RuRhAl2 [Fm-3m], at the lattice parameters of RuCoAl2 | DFT-PBE | C44 144.4 GPa | Poisson's ratio (Voigt–Reuss–Hill average) 0.271 | longitudinal wave velocity of the polycrystalline aggregate 7.358 km/s | speed of sound (shear waves, polycrystal) 4.123 km/s | Debye temperature from elastic wave velocities 586.6 K